reaction Ir(cyclo[CCH2CH2CHCHCH2CH2CH])(MeCp)* → Ir(MeCp)* + cyclo[CCH2CH2CHCHCH2CH2CH]* on Ir(111) precovered with 5.0 O per nm², A = 1.61 nm² by rev-vdW-DF2 (remark: this method missed its lab check on clean surfaces' barriers; an adsorbate's ring lies on the surface, and has nearly left its metal; only an estimate, as no saddle converged) => energy barrier for the surface reaction from the adsorbed initial state 2.07 eV